Calculated properties

With DFT-r2SCAN, we obtain for hexagonal yttrium trihydroxide [P6_3/m] an average electron effective mass of 0.63 m0.
Calculations on Ba2SiTe2S2 [P2_1/m] with r²SCAN+rVV10 yield a shear modulus of 17.3 GPa, a modulus of elasticity in tension of 44.0 GPa, a ν of 0.27, a density ρ of 4.70 g/cc, a bulk modulus (K) of 32.2 GPa and a universal anisotropy index A^U of 1.0.